Simulation summary

1. rhombohedral Hf₄TaC₅ [R3̄m]: GGA-PBEsol formation energy -1.0 eV/atom
2. orthorhombic MoW [Cmmm], on the lattice of TiW: GGA-PBEsol density of states within about 0.2 eV of the Fermi level 0.532 states/eV per atom, mean Fermi velocity 7.624 10⁵ m/s